- tetragonal zirconium zinc antimonide Zr2ZnSb3 (P-4m2, no. 115): r2SCAN shear modulus 53.6 GPa, Young's modulus 135 GPa, Poisson ratio 0.26, density 7.51 g/cm³, hydrostatic bulk modulus 93.8 GPa, universal anisotropy index 0.42
- orthorhombic La6Au5Ga intermetallic (Immm, no. 71): r2SCAN volume 26.9 Å³/atom
- monoclinic strontium actinium nitride Sr3Ac2N4 (C2/m, no. 12): r2SCAN permittivity at 633 nm (ε1) 6.9, permittivity at 633 nm (ε2) 4.7
- rhombohedral Mg4Zn2Al intermetallic (R-3m, no. 166): r2SCAN absorption of a small sphere in water (400 to 700 nm) 7.7 μm²/μm³, absorption of a small sphere in water (700 to 1350 nm) 2.3 μm²/μm³
- Hf4ZnPN2 (P-6m2): r2SCAN reflectance (450 nm) 50 %, reflectance (550 nm) 53 %, reflectance (633 nm) 54 %, reflectance (650 nm) 54 %
- YCuGe3 (P2/m): r2SCAN electrons per atom (filled shells, Ge 4p) 2.9, band centre from the Fermi level (filled shells, Ge 4p) -3.84 eV
- C18H20CuN6O8 (P-1): r2SCAN+rVV10 electrons per atom (filled shells, Cu 3d) 9.2, band centre from the valence band top (filled shells, Cu 3d) -2.20 eV, electrons per atom (filled shells, C 2p) 2.6, band centre from the valence band top (filled shells, C 2p) -5.52 eV, electrons per atom (filled shells, O 2p) 4.9, band centre from the valence band top (filled shells, O 2p) -4.06 eV
- tetragonal calcium silver germanide Ca5Ag4Ge (P4/mmm, no. 123): r2SCAN states at the Fermi level 0.62 per eV per atom
- tetragonal silver gallium antimonide Ag6GaSb (P4/mmm, no. 123): r2SCAN shear modulus 23.0 GPa, Young's modulus 63.8 GPa, Poisson ratio 0.38, density 9.59 g/cm³, hydrostatic bulk modulus 92.3 GPa, universal anisotropy index 0.37
- tetragonal cesium copper titanium sulfide Cs2Cu2TiS4 (P4_2/mcm, no. 132): r2SCAN+rVV10 distance to the next valence band 0.00 eV
- monoclinic copper palladium telluride CuPd2Te4 (C2/m, no. 12): r2SCAN mean Bader basin volume (Cu) 12.7 Å³, mean Bader basin volume (Pd) 18.1 Å³, mean Bader basin volume (Te) 28.2 Å³
- orthorhombic MgLi2I2Br2 (Cmmm, no. 65): r2SCAN+rVV10 electron mass (along a) 0.43 m_e, electron mass (along c) 0.45 m_e, electron mass (along b) 0.48 m_e